* C9H24Cl2N2O (space group P-1): r2SCAN+rVV10 electron effective mass for density of states calculations 1.6 m_0, conduction band effective density of states Nc at 300 K 5e+19 cm⁻³, energy separation between the two lowest conduction bands 0.47 eV, effective mass of a hole (m*h) 15 m_0, mdh* 14 m_0, 300 K effective density of valence-band states NV 1.3e+21 cm⁻³
* CrP4O12 (space group C2/c): r2SCAN+U electron effective mass for density of states calculations 8.8 m_0, conduction band effective density of states Nc at 300 K 6.5e+20 cm⁻³, spacing of the two lowest conduction bands in the spin channel of the CBM 0.00 eV, absolute energy difference between the majority- and minority-spin conduction band edges 2.91 eV, effective mass of a hole (m*h) 3.6 m_0, mdh* 3.3 m_0
* MgFe4(PO4)4 (space group P-1): r2SCAN+U electron effective mass for density of states calculations 21 m_0, conduction band effective density of states Nc at 300 K 2.4e+21 cm⁻³, spacing of the two lowest conduction bands in the spin channel of the CBM 0.07 eV, mdh* 19 m_0, 300 K effective density of valence-band states NV 2.2e+21 cm⁻³, separation of the two highest valence bands in the VBM spin channel 0.03 eV
* iron dititanate (space group C2/c): r2SCAN+U electron effective mass for density of states calculations 8.4 m_0, conduction band effective density of states Nc at 300 K 6.1e+20 cm⁻³, spacing of the two lowest conduction bands in the spin channel of the CBM 0.00 eV, effective mass of a hole (m*h) 5.4 m_0, mdh* 6.7 m_0, 300 K effective density of valence-band states NV 4.4e+20 cm⁻³
* RbTmSnBr6 (space group P312): r2SCAN+rVV10 electron effective mass for density of states calculations 2.1 m_0, conduction band effective density of states Nc at 300 K 7.8e+19 cm⁻³, energy separation between the two lowest conduction bands 0.14 eV, effective mass of a hole (m*h) 5.4 m_0, mdh* 5.9 m_0, 300 K effective density of valence-band states NV 3.6e+20 cm⁻³
* C6H8CdCl2N2 (space group P2_1/m): r2SCAN+rVV10 electron effective mass for density of states calculations 0.92 m_0, conduction band effective density of states Nc at 300 K 2.2e+19 cm⁻³, energy separation between the two lowest conduction bands 0.48 eV, effective mass of a hole (m*h) 3.1 m_0, mdh* 2.9 m_0, 300 K effective density of valence-band states NV 1.2e+20 cm⁻³
* TaP2NCl12 (space group C2/c): r2SCAN+rVV10 electron effective mass for density of states calculations 3.4 m_0, conduction band effective density of states Nc at 300 K 1.6e+20 cm⁻³, energy separation between the two lowest conduction bands 0.00 eV, effective mass of a hole (m*h) 14 m_0, mdh* 13 m_0, 300 K effective density of valence-band states NV 1.2e+21 cm⁻³
* Ag2CoBr4 (space group I-42m): r2SCAN+U+rVV10 electron effective mass for density of states calculations 0.46 m_0, conduction band effective density of states Nc at 300 K 7.9e+18 cm⁻³, spacing of the two lowest conduction bands in the spin channel of the CBM 0.17 eV, effective mass of a hole (m*h) 2.7 m_0, mdh* 2.6 m_0, 300 K effective density of valence-band states NV 1.1e+20 cm⁻³
* SrZn2As2 (space group P-3m1): r²SCAN electron effective mass for density of states calculations 0.54 m_0, conduction band effective density of states Nc at 300 K 1e+19 cm⁻³, energy separation between the two lowest conduction bands 0.56 eV, effective mass of a hole (m*h) 0.33 m_0, mdh* 0.66 m_0, 300 K effective density of valence-band states NV 1.3e+19 cm⁻³
* Na3NbO4 (space group C2/m): r²SCAN electron effective mass for density of states calculations 5.1 m_0, conduction band effective density of states Nc at 300 K 2.9e+20 cm⁻³, energy separation between the two lowest conduction bands 0.02 eV, effective mass of a hole (m*h) 13 m_0, mdh* 13 m_0, 300 K effective density of valence-band states NV 1.2e+21 cm⁻³
* RbTbO2 (space group R-3m): r²SCAN electron effective mass for density of states calculations 1.3 m_0, conduction band effective density of states Nc at 300 K 3.8e+19 cm⁻³, energy separation between the two lowest conduction bands 2.49 eV, effective mass of a hole (m*h) 2.2 m_0, mdh* 6.8 m_0, 300 K effective density of valence-band states NV 4.4e+20 cm⁻³
* Tl2IrF6 (space group P-3m1): r²SCAN electron effective mass for density of states calculations 14 m_0, conduction band effective density of states Nc at 300 K 1.4e+21 cm⁻³, spacing of the two lowest conduction bands in the spin channel of the CBM 2.24 eV, effective mass of a hole (m*h) 20 m_0, mdh* 24 m_0, 300 K effective density of valence-band states NV 3e+21 cm⁻³